Ho<sub>3</sub>GaO<sub>6</sub> (Cmc2<sub>1</sub>) / r2SCAN / modulus of rigidity: 72 GPa / Young's modulus E: 188 GPa
KRh<sub>2</sub>Ge<sub>2</sub> (I4/mmm) / r2SCAN / modulus of rigidity: 34 GPa / Young's modulus E: 80 GPa
BaLaO (P4/nmm) / r2SCAN / modulus of rigidity: 13 GPa / Young's modulus E: 33 GPa
Ca<sub>2</sub>Pd<sub>2</sub>Bi (Immm) / r²SCAN+rVV10 / modulus of rigidity: 24 GPa / Young's modulus E: 65 GPa
Gd3LuTa12O36 (Cm) / r2SCAN / modulus of rigidity: 90 GPa / Young's modulus E: 224 GPa
Sr<sub>7</sub>MgW<sub>16</sub>O<sub>48</sub> (C2/m) / r²SCAN+U / modulus of rigidity: 45 GPa / Young's modulus E: 117 GPa
ZnMnTeO<sub>6</sub> (P-31c) / r²SCAN+U / modulus of rigidity: 67 GPa / Young's modulus E: 174 GPa
SrPtIn<sub>4</sub> (Cmcm) / r²SCAN+rVV10 / modulus of rigidity: 32 GPa / Young's modulus E: 83 GPa
ordered Mg<sub>0.75</sub>Zn<sub>0.25</sub>S (Pmn2<sub>1</sub>) / r²SCAN+rVV10 / modulus of rigidity: 23 GPa / Young's modulus E: 61 GPa
NaGdF<sub>4</sub> (P1) / r2SCAN / modulus of rigidity: 42 GPa / Young's modulus E: 108 GPa
η-AuSn<sub>4</sub> (Ccce) / r²SCAN+rVV10 / modulus of rigidity: 17 GPa / Young's modulus E: 46 GPa; vs experiment: AuSn4 (Aea2): Young's modulus 71 GPa (polycrystal, bulk cast sample, annealed, ultrasonic resonance)
KNb<sub>6</sub>S<sub>8</sub> (P-3) / r2SCAN / modulus of rigidity: 63 GPa / Young's modulus E: 157 GPa
PbTi<sub>2</sub>SnO<sub>6</sub> (P4mm) / r2SCAN / modulus of rigidity: 44 GPa / Young's modulus E: 110 GPa
Co<sub>2</sub>Ir<sub>3</sub> (R-3m) / r2SCAN / modulus of rigidity: 175 GPa / Young's modulus E: 440 GPa
NiRhGe (Pnma) / r2SCAN / modulus of rigidity: 65 GPa / Young's modulus E: 176 GPa
YCuSb2 (P4/nmm) / r2SCAN / modulus of rigidity: 29 GPa / Young's modulus E: 77 GPa
Ac<sub>4</sub>InTe<sub>3</sub> (Pm-3m) / r²SCAN+rVV10 / modulus of rigidity: 27 GPa / Young's modulus E: 68 GPa
AuCu4Er (#216) / r2SCAN / modulus of rigidity: 48 GPa / Young's modulus E: 129 GPa
Sc<sub>4</sub>SbTe<sub>3</sub> (I4/mmm) / r2SCAN / modulus of rigidity: 36 GPa / Young's modulus E: 91 GPa
RaSi<sub>4</sub>O<sub>9</sub> (P321) / r2SCAN / modulus of rigidity: 75 GPa / Young's modulus E: 186 GPa
LiRh (P-6m2) / r²SCAN+rVV10 / modulus of rigidity: 50 GPa / Young's modulus E: 131 GPa
ZnAlAsS (R3m) / r2SCAN / modulus of rigidity: 40 GPa / Young's modulus E: 102 GPa
Sr<sub>2</sub>Bi<sub>2</sub>Se<sub>5</sub> (P-3m1) / r²SCAN+rVV10 / modulus of rigidity: 23 GPa / Young's modulus E: 58 GPa
CsGaP (Immm) / r²SCAN+rVV10 / modulus of rigidity: 15 GPa / Young's modulus E: 37 GPa